[rev-vdW-DF2] the reaction NH2* → NH* + H* on Cu(111): transition-state N–H bond length for the bond being broken = 1.62 Å, absolute value of the transition-state imaginary frequency, frozen slab = 1061 cm^-1, net adsorbate charge at the transition state from Bader analysis = -0.68 e, ZPE(TS) − ZPE(reactant state) = -0.20 eV
[transition-state theory on r2SCAN+rVV10] ZrO2 (amorphous), reaction Zr-O + NH3 → Zr-NH2 + H-O of one molecule with one Zr-O bond, for cleavage of one 2.02 Å bond selected for a low transition-state energy, where the attacked Zr has 6 O neighbors and the departing O has 3 Zr neighbors, with angles of 130° and 132° to the bond at that O (remark: not checked against measurements; a learned potential made the glass; other bonds change too; may be several orders of magnitude too high; the search is unsure in glasses with a metal; the attacked bond doesn't fully break; no tunnelling or back reaction): log10 of the number of reactions per bond per second at 25 °C when equilibrated with the gas at 1 bar = -4.0